Simulation summary

DFT-LDA gives HfTiS4 in P-3m1 (remark: doubtful: the gap is so narrow that the bands may be crossed or inverted) a calculated smallest direct gap of 0.269 eV. r2SCAN meta-GGA predicts that ZrHf3O8 (zirconium hafnium oxide) in #71 has a calculated smallest direct gap of 4.300 eV. DFT (PBEsol) gives MoSi2-type Au2Al (-3% uniaxial strain along [001], other dimensions held) a calculated band gap of 0.00 eV. Experimentally, unstrained Au2Al (phase not stated) has a band gap of 0 eV (metallic, no gap). r2SCAN meta-GGA gives zinc-blende HgSe (+1.2% biaxial strain in the (001) plane) a lowest optical phonon at the zone centre (negative if imaginary) of 110.5 cm⁻¹. PET-MAD-S 1.6 (machine-learned potential) gives MgZnO2 (magnesium zinc oxide) in #12 (+3% biaxial strain in the (001) plane) a volume of 9.9 Å³ per atom. DFT (PBEsol) predicts that O3-LiCoO2 (+3% uniaxial strain along [0001]) has a mean transverse strain of -0.432 %. optB86b-vdW gives CdInAlO4 in Imma (+4.5% biaxial strain in the (001) plane, other dimensions held) a calculated band gap of 1.00 eV. DFT (PBEsol) predicts that TaNbC2 (tantalum niobium carbide) in #174 (-1% biaxial strain in the (10-10) plane) has a density of states within about 0.4 eV of the Fermi level of 0.539 states/eV per atom, an energy relative to the unstrained cell of 2.701 meV/atom and a mean in-plane stress, positive in tension of -3.373 GPa. DFT (PBEsol) predicts that LuScSi2O7 in C2 (remark: doubtful: the differences between the cells may be largely numerical noise or rounding) has a mean electron mass of 2.12 electron masses. MACE-MPA-0 (machine-learned potential) predicts that intermetallic Ti4IrPd3 in #123 has an elastic constant C11 of 187.2 GPa, an elastic constant C12 of 200.9 GPa, an elastic constant C13 of 114.8 GPa, an elastic constant C33 of 247.9 GPa and an elastic constant C44 of 43.76 GPa. DFT (PBEsol) predicts that Cs2SnSiO4 in #164 has a density of 6.058 g/cm³, a mean distance to the nearest neighbour of 2.393 Å, a lattice constant a of 3.403 Å, a lattice constant c of 13.03 Å and a mean distance from the Sn site to its 6 nearest neighbours of 2.258 Å. DFT-LDA predicts that a sheet of WS2 has an electron affinity of 3.96 eV. SCAN predicts that intermetallic CoPt in #221 (on the lattice of CoTi) has a calculated band gap of 0.00 eV. As measured, unstrained CoPt (phase not stated) has a band gap of 0 eV (metallic, no gap). PBE+D3(BJ) gives CuTe (copper telluride) in #194 a density of states within about 0.4 eV of the Fermi level of 0.327 states/eV per atom. DFT (PBE) gives CuBiSCl2 in #63 (-2% uniaxial strain along [010]) a longest distance from Bi to its first shell of neighbours of 3.211 Å and a mean transverse strain of 0.502 %. DFT (PBEsol) predicts that PdS2 (palladium sulfide) in #205 (on the lattice of PdSe2) has a density of states within about 0.4 eV of the Fermi level of 0.608 states/eV per atom, an elastic constant C11 of -0.38 GPa, an elastic constant C12 of 67.14 GPa and an elastic constant C44 of 29.43 GPa. vdW-DF-cx gives intermetallic Co3Cu3Sn2 in #166 (remark: doubtful: it includes the strain energy of another functional's geometry) an energy of formation of 0.13 eV per atom. HSE06@PBE predicts that GaB3N2P2 in #25 has a calculated smallest direct gap of 2.250 eV. r2SCAN meta-GGA predicts that HfWVC3 (hafnium tungsten vanadium carbide) in #164 (at 15 GPa) has a volume of 10.1 Å³ per atom. r2SCAN meta-GGA predicts that Ge2SiC in Pmm2 has a lowest optical phonon at the zone centre (negative if imaginary) of 142.5 cm⁻¹. PET-MAD-S 1.6 (machine-learned potential) gives ScIn2BN4 in #156 a volume of 13.1 Å³ per atom. r2SCAN meta-GGA gives Mg3Sb2 in P-3m1 (-1.5% biaxial strain in the (0001) plane) (remark: without LO-TO splitting) a top optical phonon of 259 cm⁻¹. DFT (PBE) gives Ba2LaSbO6 in #148 an energy of formation of -2.60 eV per atom. DFT (PBE) predicts that CaMn2Sb2 in P-3m1 (at 4 GPa) has a volume of 23.7 Å³ per atom.